DFT results

Task: estimate the DFT-r2SCAN result for TaWIr2 in Pmma.
Answer: shear modulus 153 GPa, Young's modulus 397 GPa, Poisson's ratio σ 0.29, mass density 20.2 g/cm3, B 322 GPa and Ranganathan–Ostoja-Starzewski anisotropy index 0.76

Task: estimate the DFT-r2SCAN result for LaCu5 in F-43m.
Answer: Bader volume averaged over La sites 19.3 Å^3 and Bader volume averaged over Cu sites 14.4 Å^3

Q: What does DFT-HSE06 give for Eu6IO12 in R-3?
A: The calculated bandgap Eg for a single spin orientation is 3.89 eV.

Q: What does DFT-r2SCAN give for Ca2Ag3In2 in C2/m?
A: The imaginary dielectric function ε2 (interband only) at 3 eV is 5.0 and the imaginary dielectric function ε2 (interband only) at 5 eV is 5.0.

Task: estimate the DFT-HSE06 result for BaPt2Sb2 in C2/m.
Answer: bandgap calculated with spin–orbit coupling (SOC) 0.00 eV
Experimentally, BaPt2Sb2 (CaBe2Ge2 type, P4/nmm) has a band gap of 0 eV (a metal, no gap).

Q: What does r²SCAN shifted to the HSE06 gap give for Na2CaNbF8 in I-4m2?
A: The static refractive index n(0) is 1.51, the optical permittivity ε_opt is 2.29, the refractive index at a wavelength of 589 nm is 1.55, the zero-frequency electronic birefringence Δn(0) is 0.013, the birefringence at 589 nm is 0.039 and the direct absorption onset at α = 1 μm⁻¹ is 2.20 eV.

Q: What does DFT-r2SCAN give for Na4ZnPd3O8 in C2/m?
A: The conduction-band density-of-states effective mass is 0.74 m0, the CB effective density of states at 300 K is 1.6e+19 cm⁻³, the energy separation between the two lowest conduction bands is 0.53 eV, the hole effective mass mp* is 3.0 m0, the hole DOS mass mdh is 5.0 m0 and the effective density of states in the valence band at 300 K is 2.8e+20 cm⁻³.

Q: What does r²SCAN+rVV10 give for Hg2CrF2 in P4/mbm?
A: The magnetic moment is 0.00 μB/atom.